DFT (PBEsol) run on Sr2Ga2TaNbO10 [#2] finished: lowest photon energy hν with α ≥ 10 μm⁻¹ = 4.010 eV, reflectance at 589 nm = 14.68 %, real part of the complex refractive index at 589 nm = 2.242, optical extinction coefficient at a wavelength of 589 nm = 0.000, real part of the complex refractive index at 193 nm = 1.741, optical extinction coefficient at a wavelength of 193 nm = 1.066
DFT (PBEsol) run on Rb2LiSb [#63] finished: lowest photon energy hν with α ≥ 10 μm⁻¹ = 1.802 eV, reflectance at 589 nm = 41.45 %, real part of the complex refractive index at 589 nm = 3.825, optical extinction coefficient at a wavelength of 589 nm = 1.689, real part of the complex refractive index at 193 nm = 0.980, optical extinction coefficient at a wavelength of 193 nm = 1.001
mTASK run on ZnSbI [#11] finished: lowest photon energy hν with α ≥ 10 μm⁻¹ = 2.742 eV, reflectance at 589 nm = 21.09 %, real part of the complex refractive index at 589 nm = 2.698, optical extinction coefficient at a wavelength of 589 nm = 0.026, real part of the complex refractive index at 193 nm = 1.824, optical extinction coefficient at a wavelength of 193 nm = 1.467
N12 run on Cs2LiAgBrCl3 [Pmm2] finished: lowest photon energy hν with α ≥ 10 μm⁻¹ = 4.391 eV, reflectance at 589 nm = 8.196 %, real part of the complex refractive index at 589 nm = 1.802, optical extinction coefficient at a wavelength of 589 nm = 0.000, real part of the complex refractive index at 193 nm = 2.338, optical extinction coefficient at a wavelength of 193 nm = 0.438
DD-r2SCANH run on Zn3As2O8 [#2] finished: lowest photon energy hν with α ≥ 10 μm⁻¹ = 6.785 eV, reflectance at 589 nm = 6.918 %, real part of the complex refractive index at 589 nm = 1.714, optical extinction coefficient at a wavelength of 589 nm = 0.000, real part of the complex refractive index at 193 nm = 2.004, optical extinction coefficient at a wavelength of 193 nm = 0.097
mBJ run on RhPSe [#198] finished: lowest photon energy hν with α ≥ 10 μm⁻¹ = 2.024 eV, reflectance at 589 nm = 50.53 %, real part of the complex refractive index at 589 nm = 5.803, optical extinction coefficient at a wavelength of 589 nm = 0.801, real part of the complex refractive index at 193 nm = 1.521, optical extinction coefficient at a wavelength of 193 nm = 2.317
DFT (r2SCAN) run on orthorhombic perovskite SrZrO3 [#62] finished: lowest photon energy hν with α ≥ 10 μm⁻¹ = 4.788 eV, reflectance at 589 nm = 12.71 %, real part of the complex refractive index at 589 nm = 2.108, optical extinction coefficient at a wavelength of 589 nm = 0.000, real part of the complex refractive index at 193 nm = 2.455, optical extinction coefficient at a wavelength of 193 nm = 1.055
HSE12s run on Rb2Al2Se3S [#1] finished: lowest photon energy hν with α ≥ 10 μm⁻¹ = 4.819 eV, reflectance at 589 nm = 11.52 %, real part of the complex refractive index at 589 nm = 2.028, optical extinction coefficient at a wavelength of 589 nm = 0.000, real part of the complex refractive index at 193 nm = 2.674, optical extinction coefficient at a wavelength of 193 nm = 1.202
hybrid DFT (HSE06) run on Ba2SnSiS6 [#5] finished: lowest photon energy hν with α ≥ 10 μm⁻¹ = 4.059 eV, reflectance at 589 nm = 14.88 %, real part of the complex refractive index at 589 nm = 2.256, optical extinction coefficient at a wavelength of 589 nm = 0.000, real part of the complex refractive index at 193 nm = 2.614, optical extinction coefficient at a wavelength of 193 nm = 1.197
r2SCANh run on Sn3GeO6 [R3] finished: lowest photon energy hν with α ≥ 10 μm⁻¹ = 3.910 eV, reflectance at 589 nm = 12.79 %, real part of the complex refractive index at 589 nm = 2.113, optical extinction coefficient at a wavelength of 589 nm = 0.000, real part of the complex refractive index at 193 nm = 1.832, optical extinction coefficient at a wavelength of 193 nm = 0.820
SCAN0 run on Ir4As4TeSe3 [#146] finished: lowest photon energy hν with α ≥ 10 μm⁻¹ = 3.317 eV, reflectance at 589 nm = 33.90 %, real part of the complex refractive index at 589 nm = 3.788, optical extinction coefficient at a wavelength of 589 nm = 0.000, real part of the complex refractive index at 193 nm = 2.657, optical extinction coefficient at a wavelength of 193 nm = 2.991
DFT (r2SCAN) run on GaAl3P4 [Pmm2], neutral Al-on-Ga antisite, under -0.75% of biaxial strain in the (100) plane ({110} on the underlying cubic axes), 32-atom cell finished: lowest photon energy hν with α ≥ 10 μm⁻¹ = 3.704 eV, reflectance at 589 nm = 25.73 %, real part of the complex refractive index at 589 nm = 3.059, optical extinction coefficient at a wavelength of 589 nm = 0.002, real part of the complex refractive index at 193 nm = 1.697, optical extinction coefficient at a wavelength of 193 nm = 3.258
B1WC run on CuBC4N4 [P-43m] finished: lowest photon energy hν with α ≥ 10 μm⁻¹ = 4.757 eV, reflectance at 589 nm = 8.093 %, real part of the complex refractive index at 589 nm = 1.795, optical extinction coefficient at a wavelength of 589 nm = 0.000, real part of the complex refractive index at 193 nm = 0.286, optical extinction coefficient at a wavelength of 193 nm = 0.500
DFT (r2SCAN) run on Ba2MgH6 [#164] finished: lowest photon energy hν with α ≥ 10 μm⁻¹ = 4.159 eV, reflectance at 589 nm = 14.04 %, real part of the complex refractive index at 589 nm = 2.199, optical extinction coefficient at a wavelength of 589 nm = 0.000, real part of the complex refractive index at 193 nm = 1.939, optical extinction coefficient at a wavelength of 193 nm = 1.480
DFT (r2SCAN) run on Sr2Sc2Ag2Te3Se3 [#38] finished: lowest photon energy hν with α ≥ 10 μm⁻¹ = 2.012 eV, reflectance at 589 nm = 33.78 %, real part of the complex refractive index at 589 nm = 3.654, optical extinction coefficient at a wavelength of 589 nm = 0.643, real part of the complex refractive index at 193 nm = 1.791, optical extinction coefficient at a wavelength of 193 nm = 1.809
rMS-RPBEl run on HfZr3O8 [#6] finished: lowest photon energy hν with α ≥ 10 μm⁻¹ = 4.917 eV, reflectance at 589 nm = 18.14 %, real part of the complex refractive index at 589 nm = 2.484, optical extinction coefficient at a wavelength of 589 nm = 0.000, real part of the complex refractive index at 193 nm = 3.284, optical extinction coefficient at a wavelength of 193 nm = 1.148
hybrid DFT (HSE06) run on PbGe2Si5 [#42] finished: lowest photon energy hν with α ≥ 10 μm⁻¹ = 2.316 eV, reflectance at 589 nm = 40.02 %, real part of the complex refractive index at 589 nm = 4.440, optical extinction coefficient at a wavelength of 589 nm = 0.113, real part of the complex refractive index at 193 nm = 1.209, optical extinction coefficient at a wavelength of 193 nm = 2.803
HSE12 run on AlB3N2P2 [Cm] finished: lowest photon energy hν with α ≥ 10 μm⁻¹ = 3.797 eV, reflectance at 589 nm = 19.38 %, real part of the complex refractive index at 589 nm = 2.573, optical extinction coefficient at a wavelength of 589 nm = 0.000, real part of the complex refractive index at 193 nm = 2.741, optical extinction coefficient at a wavelength of 193 nm = 1.348
DFT (r2SCAN) run on Cu2CdGeSe3S [#8] finished: lowest photon energy hν with α ≥ 10 μm⁻¹ = 1.451 eV, reflectance at 589 nm = 26.41 %, real part of the complex refractive index at 589 nm = 2.770, optical extinction coefficient at a wavelength of 589 nm = 0.919, real part of the complex refractive index at 193 nm = 2.144, optical extinction coefficient at a wavelength of 193 nm = 1.755
hybrid DFT (HSE06) run on Mg8N4HF3 [#166] finished: lowest photon energy hν with α ≥ 10 μm⁻¹ = 4.718 eV, reflectance at 589 nm = 9.641 %, real part of the complex refractive index at 589 nm = 1.901, optical extinction coefficient at a wavelength of 589 nm = 0.000, real part of the complex refractive index at 193 nm = 2.090, optical extinction coefficient at a wavelength of 193 nm = 0.826
DFT (PBEsol) run on Mg2AgGaS4 [#121] finished: lowest photon energy hν with α ≥ 10 μm⁻¹ = 3.114 eV, reflectance at 589 nm = 21.20 %, real part of the complex refractive index at 589 nm = 2.706, optical extinction coefficient at a wavelength of 589 nm = 0.037, real part of the complex refractive index at 193 nm = 2.613, optical extinction coefficient at a wavelength of 193 nm = 1.676
PBE0-1/3 run on TiSe2O6 [#14] finished: lowest photon energy hν with α ≥ 10 μm⁻¹ = 5.720 eV, reflectance at 589 nm = 10.23 %, real part of the complex refractive index at 589 nm = 1.940, optical extinction coefficient at a wavelength of 589 nm = 0.000, real part of the complex refractive index at 193 nm = 2.594, optical extinction coefficient at a wavelength of 193 nm = 0.821
hybrid DFT (HSE06) run on Ca4SnTe5 [#139] (remark: doubtful: the k-mesh, or the interpolation on it, may be too coarse) finished: lowest photon energy hν with α ≥ 10 μm⁻¹ = 2.079 eV, reflectance at 589 nm = 43.93 %, real part of the complex refractive index at 589 nm = 4.836, optical extinction coefficient at a wavelength of 589 nm = 0.665
rev-vdW-DF2 run on Pd2SiGeSe6 [Cm] finished: lowest photon energy hν with α ≥ 10 μm⁻¹ = 1.496 eV, reflectance at 589 nm = 43.89 %, real part of the complex refractive index at 589 nm = 4.202, optical extinction coefficient at a wavelength of 589 nm = 1.701, real part of the complex refractive index at 193 nm = 1.793, optical extinction coefficient at a wavelength of 193 nm = 1.833
evGW@r2SCAN run on BeGeP2 [Fdd2] finished: lowest photon energy hν with α ≥ 10 μm⁻¹ = 3.213 eV, reflectance at 589 nm = 28.88 %, real part of the complex refractive index at 589 nm = 3.323, optical extinction coefficient at a wavelength of 589 nm = 0.000, real part of the complex refractive index at 193 nm = 2.128, optical extinction coefficient at a wavelength of 193 nm = 3.123
DFT (r2SCAN) run on Cu2HgGeTeS3 [#8] finished: lowest photon energy hν with α ≥ 10 μm⁻¹ = 1.520 eV, reflectance at 589 nm = 32.39 %, real part of the complex refractive index at 589 nm = 3.212, optical extinction coefficient at a wavelength of 589 nm = 1.123, real part of the complex refractive index at 193 nm = 2.080, optical extinction coefficient at a wavelength of 193 nm = 1.632
DFT (PBEsol) run on Lu2Sn2O7 [Fd-3m] finished: lowest photon energy hν with α ≥ 10 μm⁻¹ = 4.314 eV, reflectance at 589 nm = 14.29 %, real part of the complex refractive index at 589 nm = 2.216, optical extinction coefficient at a wavelength of 589 nm = 0.000, real part of the complex refractive index at 193 nm = 2.855, optical extinction coefficient at a wavelength of 193 nm = 1.087
r2SCANh run on Na3AsS4 [Pmn21] finished: lowest photon energy hν with α ≥ 10 μm⁻¹ = 3.988 eV, reflectance at 589 nm = 10.55 %, real part of the complex refractive index at 589 nm = 1.962, optical extinction coefficient at a wavelength of 589 nm = 0.000, real part of the complex refractive index at 193 nm = 2.184, optical extinction coefficient at a wavelength of 193 nm = 0.844
TASK run on Na2Sb2SeS3 [Pm] finished: lowest photon energy hν with α ≥ 10 μm⁻¹ = 2.793 eV, reflectance at 589 nm = 26.51 %, real part of the complex refractive index at 589 nm = 3.122, optical extinction coefficient at a wavelength of 589 nm = 0.044, real part of the complex refractive index at 193 nm = 1.350, optical extinction coefficient at a wavelength of 193 nm = 1.903
r2SCAN+rVV10 run on In2AlPSbAs [#6] finished: lowest photon energy hν with α ≥ 10 μm⁻¹ = 2.021 eV, reflectance at 589 nm = 36.59 %, real part of the complex refractive index at 589 nm = 3.971, optical extinction coefficient at a wavelength of 589 nm = 0.585, real part of the complex refractive index at 193 nm = 1.072, optical extinction coefficient at a wavelength of 193 nm = 2.426
DFT (r2SCAN) run on Hg2SiGeO6 [R-3] finished: lowest photon energy hν with α ≥ 10 μm⁻¹ = 3.471 eV, reflectance at 589 nm = 16.55 %, real part of the complex refractive index at 589 nm = 2.372, optical extinction coefficient at a wavelength of 589 nm = 0.004, real part of the complex refractive index at 193 nm = 2.008, optical extinction coefficient at a wavelength of 193 nm = 0.628
DFT (PBEsol) run on SiO2 [#72] finished: lowest photon energy hν with α ≥ 10 μm⁻¹ = 7.595 eV, reflectance at 589 nm = 5.137 %, real part of the complex refractive index at 589 nm = 1.586, optical extinction coefficient at a wavelength of 589 nm = 0.000, real part of the complex refractive index at 193 nm = 1.790, optical extinction coefficient at a wavelength of 193 nm = 0.002 [observed: SiO2 (α-quartz, P3121): refractive index 1.5442 (at 589.2 nm)]